Simulation summary

An O atom (neighbours Ga at 1.84 Å (which has 3 O), In at 2.05 Å (6 O), In at 2.28 Å (6 O); 3.01 Å from the defect) at an O vacancy (charge +1; the missing O was bonded to 2 In, 1 Ga and 1 Zn; nearest metals Ga at 2.0 Å, Zn at 2.5 Å, In at 2.7 Å, In at 3.1 Å and In at 3.6 Å) in amorphous In-Ga-Zn oxide (In:Ga:Zn = 3:2:1) was studied in DFT (r2SCAN) (remark: a learned potential made the glass; it may ionize in a larger cell; this form is never the stable one in HSE06), where its s-like net spin within the atom's PAW radius equals 0.007 electrons and its p spin population ρ_p inside the atom's PAW sphere equals 0.036 electrons.
the gas-phase dissociation AlH(NEt2) → Al(NEt2) + H was studied in CCSD(T)//ωB97X-D3(BJ) (remark: not checked against measurements), where its bond dissociation energy D_0 equals 1.77 eV.
Within r²SCAN on HSE06 geometries, H_i in zinc-blende GaAs in No. 216 (charge 0, spin 1/2, about C3v symmetry, nucleus: Ga with 1 H at 1.68 Å and 3 As at 2.43 Å, 3.39 Å from the atom with the most spin) (remark: this charge is never the stable one) is found to have a ∫(ρ↑ − ρ↓) dV over the atom's Voronoi cell of 0.130 electrons.
Within TASK, O vacancy in the vicinity of the a-InGaZn4O7/a-HfO2 interface (6.7 Å into the amorphous InGaZn4O7 from interface 1) (remark: one site in one model; the glass itself may hold the carrier; a lower structure may be missing; the same calculation in HSE06 missed its lab check) is found to have an E(+2/0) − E_V, with E_V of amorphous InGaZn4O7 of 2.24 eV.
Within HSE06 on r²SCAN+rVV10 geometries, an unsupported 6-cation-layer ZrO2 (001) slab cleaved from the monoclinic P21/c phase (with 2 NH3 taken up on each face per 27 Å² cell) (remark: not checked against measurements; sensitive to the arrangement of H) is found to have an absolute value of the vacuum-level discontinuity across the film of 0.00 eV and a ΔIP vs. bare film (bulk VBM reference, mean of both surfaces) of -3.01 eV.
HexSH adsorbed on hydroxylated α-Al2O3(0001), with 15.3 bridging OH per nm² (coverage 0.73 per nm², intact) was studied in r²SCAN+rVV10 (remark: not checked against measurements), where its adsorption energy, defined as E(adsorbate/surface) − E(surface) − E(free adsorbate) equals -0.82 eV.
The model's 48 Al atoms bonded to four As in the AlAs in a stack of pseudomorphic AlAs/GaAs(001) was studied in PBEsol on HSE06 geometries (remark: atoms' shifts narrowly missed their lab check; one small model of the interface; the frozen core made Al's shifts 12% off in test molecules), where its average initial-state Al 2p core-level shift relative to the mean binding energy inside the AlAs equals -0.02 eV, its minimum initial-state Al 2p core-level shift relative to the mean line inside the AlAs equals -0.06 eV and its highest initial-state Al 2p binding-energy shift ΔE_B, measured from the mean peak position inside the AlAs equals 0.01 eV.
Within DFT (r2SCAN), C_i near the SiO2/4H-SiC(1-100) interface (3.9 Å into the 4H-SiC from interface 1, bonded to 1 C + 2 Si at charge +2, bonded to 1 C + 3 Si at charge -2) (remark: one site in one model; shallow levels aren't counted) is found to have a stable charge state at the VBM of 4H-SiC of 2 e and a defect charge state with the Fermi level at the conduction band edge of 4H-SiC of -2 e.
Within ωB97M-V//ωB97X-D3(BJ), the gas-phase electron–SiHFClBr collision process yielding the SiHFCl⁺ fragment ion, a neutral Br atom and 2 free electrons (remark: not checked against measurements) is found to have a thermochemical threshold E_th(0 K) of 12.01 eV.
The band of the Si-Cl stretch of Cl bonded to Si (mixed with the Si-Si stretch of Si bonded to three Cl and Si; one mode per cell) at the reacting site after the step Si-H* + SiCl4 → Si-SiCl3* + HCl on Si(100)-(2×1), with one H on each dimer atom (1.2 nm² cell) was studied in DFT (PBEsol) (remark: not checked against measurements; the product may have lower forms), where its out-of-plane IR intensity per cell equals 29 km/mol.
Tricarbonyl(trimethylenemethane)ruthenium adsorbed on a full inhibitor layer of HCOOH (bound by HCOOH + OH* → CHO2* + H2O; 4.1 per nm²), less one molecule per cell, on amorphous SiO2 with 4.1 OH per nm² (1.45 nm² cell, gas at 10 Pa) was studied in transition-state theory on r²SCAN+rVV10 (remark: not checked against measurements; one patch of a glass that a learned potential made; the slab has a lower form; with estimated vibrations), where its log10(θ) at adsorption-desorption equilibrium for the intact molecule, 250 °C, reactions ignored equals -8.7.
An In atom (bonded to 5 O; 3.54 Å from the defect) at an O vacancy (charge +2; the missing O was bonded to 4 In; nearest metals In at 2.3 Å, In at 2.3 Å, In at 2.5 Å, In at 3.0 Å and In at 3.2 Å) in amorphous indium gallium oxide with an atomic In:Ga ratio of 3:1 was studied in HSE06 on r²SCAN geometries (remark: such values missed their lab check, which had only other elements; a learned potential made the glass; includes a lasting rearrangement of the glass), where its ¹¹⁵In NQCC (C_Q) equals 174 MHz.
the reaction Ti(CH3CH(CH3)O)2* → Ti(CH3CH(CH3)O)(CH3C(CH3)O)* + H* on N/Ti-terminated TiN(100) was studied in harmonic transition-state theory on r²SCAN+rVV10//rev-vdW-DF2 (remark: the same calculation in rev-vdW-DF2 missed its lab check on barriers; the barrier may be too low, as DFT didn't follow the whole path), where its base-10 logarithm of the forward reaction rate constant in s⁻¹ at 200 °C equals 4.0, its base-10 logarithm of the forward reaction rate constant in s⁻¹ at 300 °C equals 5.5 and its base-10 logarithm of the forward reaction rate constant in s⁻¹ at 400 °C equals 6.6.
gaseous PbOF (name: fluorooxolead) was studied in PBE0-D3(BJ)//ωB97X-D3(BJ) (remark: not checked against measurements; a ground state's spin is unsure), where its adiabatic ionisation energy equals 9.87 eV.
Within DFT (r2SCAN), an In atom (bonded to 6 O at 2.12 to 2.37 Å) in amorphous indium gallium oxide with an atomic In:Ga ratio of 1:1 (defect-free, quenched sample 4) (remark: such values missed their lab check, which had only other elements; a learned potential made the glass) is found to have a ¹¹⁵In NQCC (C_Q) of -175 MHz and an electric-field-gradient (EFG) asymmetry η of 0.49.
Within hybrid DFT (HSE06), the F_i-Si_Hf complex in monoclinic HfO2 in No. 14 (in its lowest form at each charge) (remark: not checked against measurements) is found to have a defect relaxation volume in charge state -1 at E_F = E_VBM of 15.4 Å³, a relaxation volume (charge state -1, electron reservoir at the CBM) of 15.3 Å³, a dE_f/dε_∥ ((001) biaxial strain, tension positive, charge state -1, E_F = E_VBM) of -168 meV/% and a formation energy change per unit tensile strain under [100] uniaxial stress, q = -1, E_F at the valence band maximum of -129 meV/%.
Within rev-vdW-DF2 on r²SCAN+rVV10 geometries, one CH4 molecule in non-crystalline SiOCN with 11 atom % H (represented by Si40O40N18C10H14) (at one cell's bottleneck, in a ring of 9 Si, 6 N and 3 O atoms, centred 1.74 Å from the nearest atom of the undisturbed glass, closest contact H to H 1.84 Å) (remark: not checked against measurements; the glass is a bond-switching model) is found to have an E_a for permeation (highest transition state on the easiest route through the glass vs. the free gas) of 1.41 eV and a migration energy E_m (deepest site to the peak of the lowest-barrier path across the glass) of 1.78 eV.
the process e⁻ + Si2H5Cl → SiH2Cl⁻ + SiH3 (DEA, gas phase) (parent molecule: chlorodisilane) was studied in r²SCAN-D4//ωB97X-D3(BJ) (remark: not checked against measurements), where its thermochemical threshold E_th(0 K) equals 1.31 eV.
Within rev-vdW-DF2, the reaction Rh(acac)(CO)2* → Rh(acac)(CO)* + CO* on Al/Rh-terminated RhAl(110) (acac: acetylacetonate) (remark: this method missed its lab check) is found to have an E_a from the adsorbed reactant of 0.51 eV and a transition-state energy referenced to the vapor-phase reactant of -2.26 eV.
Within rev-vdW-DF2, CH3CCHC* on Ni/Si-terminated NiSi(111) (remark: this method missed its lab check) is found to have a formation energy relative to CH4(g) and H2(g) of 3.79 eV.
Within r²SCAN+rVV10, Gd-doped rocksalt GaN with 8.33% of the cation sites substituted (stress-free, one quasi-random Ga44Gd4N48 cell) (remark: this method missed its lab check) is found to have an energy referenced to the wurtzite polymorph of 765.9 meV per formula unit.
H2O adsorbed on a full inhibitor layer of iodoethane (bound by EtI → C2H5* + I*; 2.7 per nm²) on clean Cu(111) surface (1.48 nm² cell) was studied in RPBE//r²SCAN+rVV10 (remark: r2SCAN+rVV10 missed its lab check on layers' densities and losses), where its adsorption energy of the intact molecule, negative when bound equals 0.54 eV.
Methoxo(methyl)bis(methylcyclopentadienyl)hafnium adsorbed on a full inhibitor layer of pyridine (bound by pyridine → pyridine*; 2.5 per nm²), less one molecule per cell, on clean Ru(0001) surface (1.57 nm² cell) was studied in rev-vdW-DF2//r²SCAN+rVV10 (remark: not checked against measurements), where its adsorption energy of the intact molecule, negative when bound equals -1.17 eV.
Within harmonic transition-state theory on optB88-vdW//rev-vdW-DF2, SiHN(CH3)2_ads → SiN(CH3)2_ads + H_ads on silicon-terminated tetragonal MoSi2(112) (remark: the same calculation in rev-vdW-DF2 missed its lab check on barriers; the surface itself rearranges; a lower path, on which other bonds change too, may exist; the barrier may be too low, as DFT didn't follow the whole path) is found to have a base-10 logarithm of the forward reaction rate constant in s⁻¹ at 200 °C of 5.5, a base-10 logarithm of the forward reaction rate constant in s⁻¹ at 300 °C of 7.1 and a base-10 logarithm of the forward reaction rate constant in s⁻¹ at 400 °C of 8.1.